Simulation summary

Formula; Space group; System; Theory; Remark; Result
Ga3PtSr; C2/c; -; HSE12; -; density of states N(E) averaged over approximately EF ± 0.4 eV 0.243 states/eV per atom
Sn3TiSr (11-20) surface; P6_3/mmc; 13.8 Å film; vdW-DF-cx; -; vacuum work function 3.97 eV
GaB4As5; Imm2; (100) surface, 6.9 Å film; HISS; -; calculated Eg (direct) 1.489 eV
AgAuSc (1 1 0) surface; I4mm; 12.4 Å film; HSE06 hybrid DFT; -; vacuum work function 4.17 eV
HfBr2I2; P-1; -; r2SCAN+D3(BJ); -; "a 6.999 Å; unit-cell edge length b 7.102 Å; unit cell dimension c 7.920 Å"
PtCo (1 1 0) surface; P4/nmm; 7.6 Å film; HSE12s; -; vacuum work function 4.71 eV
Y2CSe; P6_3/mmc; substitutional antimony on the selenium site (SbSe), 1 in 8; WC; doubtful: it includes the strain energy of another functional's geometry; substitution energy E_sub 3.11 eV
Zr3In4; P4/mbm; -; DFT (PBEsol); -; E_f -0.19 eV atom⁻¹
Al2CuPt2Ti (1 1 0) surface; P2/m; 11.3 Å film; r2SCAN meta-GGA; -; surface energy σ 0.76 J m-2
SnGeSeTe; P3m1; -; r2SCAN meta-GGA; -; "a 4.205 Å; unit cell dimension c 22.05 Å"
Ca2TaPt3Si4; P-4m2; neutral Si vacancy (site 1 of 3), 40-atom cell; DFT (PBEsol); -; density of states N(E) averaged over approximately EF ± 0.4 eV 0.431 states/eV per atom
ordered W0.25Mo0.75SeTe; Cm; freestanding sheet, 2 layers; r2SCAN+D3(BJ); -; me* 0.54 m_0
Sc8P3S4; C2/m; substitutional selenium on the phosphorus site (SeP) (site 2 of 2), 1 in 6; r2SCAN meta-GGA; -; "a 10.45 Å; unit-cell edge length b 10.47 Å; unit cell dimension c 7.386 Å; ⟨d⟩ from the doped site to its 6 NNs 2.699 Å; relative variation of the volume per atom 0.740 %"
cubic Laves phase Cr2Nb; -; substitutional hafnium on the chromium site (HfCr), 6.25% Hf; v2-sregTM; -; density of states N(E) averaged over approximately EF ± 0.4 eV 0.973 states/eV per atom
TiZnO3 (1 1 0) surface; Cmc2_1; 11.8 Å film; rigid-ion Morse (force field); -; surface energy σ 1.78 J m-2
InNi2Zr2 (1 1 0) surface; Cmmm; 7.5 Å film; DFT (PBEsol); -; vacuum work function 3.66 eV